At the r²SCAN level, Sr3PN (space group Cm) (remark: doubtful: the cell and its end members may not have kept one structure) shows an energy relative to the composition-weighted average of Sr3N2 and Sr3P2 in their C2/m forms of 97.61 meV/atom.